First-principles data

Q: What does HSE06 give for Bi2Te4O11 [C2/c]?
A: The electronic permittivity is 4.54, the lowest optical vibration at Γ is 23 cm⁻¹ and the highest vibration at Γ, with the longitudinal shift is 806 cm⁻¹.

Q: What does HSE06 give for Pb3V2O8 [C2]?
A: The electronic permittivity is 4.42, the lowest optical vibration at Γ is 36 cm⁻¹ and the highest vibration at Γ, with the longitudinal shift is 922 cm⁻¹.

Task: estimate the r2SCAN0 result for scheelite-type BaWO4.
Answer: electronic permittivity 3.08, lowest optical vibration at Γ 64 cm⁻¹ and highest vibration at Γ, with the longitudinal shift 979 cm⁻¹

Q: What does r2SCANh give for Li2MgGeO4 [Pmn21]?
A: The electronic permittivity is 2.73, the lowest optical vibration at Γ is 126 cm⁻¹ and the highest vibration at Γ, with the longitudinal shift is 844 cm⁻¹.

Task: estimate the r2SCANh result for Mg3Sn2O7 [Cmc21].
Answer: electronic permittivity 3.46, lowest optical vibration at Γ -88 cm⁻¹ and highest vibration at Γ, with the longitudinal shift 760 cm⁻¹

Q: What does HSE06 give for BiScO3 [C2/c]?
A: The electronic permittivity is 4.82, the lowest optical vibration at Γ is 52 cm⁻¹ and the highest vibration at Γ, with the longitudinal shift is 667 cm⁻¹.

Q: What does r²SCAN give for Mg2VN3 [Cmc21]?
A: The electronic permittivity is 5.69, the lowest optical vibration at Γ is 202 cm⁻¹, the highest vibration at Γ, with the longitudinal shift is 928 cm⁻¹, the mean frequency of the polar vibrations is 435 cm⁻¹ and the ions' part of the static permittivity is 6.19.

Experimentally, GaS (hexagonal, P63/mmc) has an electronic permittivity of 6.7 (in the basal plane).
Task: estimate the r²SCAN result for GaS [R-3m].
Answer: electronic permittivity 5.82

Task: estimate the HSE06+D3 result for CuPt-ordered Ga0.5Al0.5As.
Answer: electronic permittivity 9.20, lowest optical vibration at Γ 68 cm⁻¹ and highest vibration at Γ, with the longitudinal shift 405 cm⁻¹

Task: estimate the r2SCANh result for monoclinic Ca2Nb2O7.
Answer: electronic permittivity 4.24, lowest optical vibration at Γ 60 cm⁻¹ and highest vibration at Γ, with the longitudinal shift 906 cm⁻¹

Task: estimate the r²SCAN result for Ga7Te10 [R32].
Answer: electronic permittivity 8.57, lowest optical vibration at Γ 31 cm⁻¹, highest vibration at Γ, with the longitudinal shift 248 cm⁻¹ and largest principal static permittivity 12.8

Task: estimate the r2SCANh result for In2TiO5 [Pnma].
Answer: electronic permittivity 4.66, lowest optical vibration at Γ 72 cm⁻¹ and highest vibration at Γ, with the longitudinal shift 863 cm⁻¹

Task: estimate the PBE0 result for Sr3CaHf4O12 [Pm].
Answer: electronic permittivity 3.86, lowest optical vibration at Γ 89 cm⁻¹ and highest vibration at Γ, with the longitudinal shift 812 cm⁻¹

Q: What does HSE06, on the structure from r2SCAN give for Sr5Nb3O13 [P63/m]?
A: The electronic permittivity is 3.03.

Task: estimate the PBE0 result for MgTe2O5 [Pbcn].
Answer: electronic permittivity 3.85, lowest optical vibration at Γ 42 cm⁻¹ and highest vibration at Γ, with the longitudinal shift 834 cm⁻¹

Q: What does HSE06 give for Ba2TiOF6 [Cc]?
A: The electronic permittivity is 2.58, the lowest optical vibration at Γ is 59 cm⁻¹ and the highest vibration at Γ, with the longitudinal shift is 947 cm⁻¹.

Q: What does r2SCANh give for Bi2O2(SO3) [P1]?
A: The electronic permittivity is 4.83, the lowest optical vibration at Γ is 62 cm⁻¹ and the highest vibration at Γ, with the longitudinal shift is 1092 cm⁻¹.

Task: estimate the r2SCAN0 result for NaAg2GaF6 [P21/c].
Answer: electronic permittivity 2.32, lowest optical vibration at Γ 46 cm⁻¹ and highest vibration at Γ, with the longitudinal shift 556 cm⁻¹

Q: What does r2SCANh give for Ga2TeS2 [I41md]?
A: The electronic permittivity is 5.60, the lowest optical vibration at Γ is 54 cm⁻¹ and the highest vibration at Γ, with the longitudinal shift is 391 cm⁻¹.

Q: What does r²SCAN give for SrZn2O3 [Immm]?
A: The electronic permittivity is 4.15, the lowest optical vibration at Γ is 96 cm⁻¹ and the highest vibration at Γ, with the longitudinal shift is 642 cm⁻¹.

Task: estimate the HSE06+D3 result for CuPt-ordered GaAs0.5P0.5.
Answer: electronic permittivity 9.55, lowest optical vibration at Γ 71 cm⁻¹ and highest vibration at Γ, with the longitudinal shift 397 cm⁻¹

Q: What does r2SCANh give for Ba2NH [R-3m]?
A: The electronic permittivity is 5.51, the lowest optical vibration at Γ is 62 cm⁻¹ and the highest vibration at Γ, with the longitudinal shift is 814 cm⁻¹.

Experiment gives SrBi2Ta2O9 (Cmc21) an electronic permittivity of 5.3.
Q: What does r2SCANh give for SrBi2Ta2O9 [I4/mmm]?
A: The electronic permittivity is 5.15, the lowest optical vibration at Γ is -62 cm⁻¹ and the highest vibration at Γ, with the longitudinal shift is 798 cm⁻¹.

Q: What does r²SCAN give for Li3CuNb4O12 [P1]?
A: The electronic permittivity is 5.81, the lowest optical vibration at Γ is 68 cm⁻¹, the highest vibration at Γ, with the longitudinal shift is 875 cm⁻¹, the lowest polar vibration is 68 cm⁻¹ and the static birefringence is 1.42.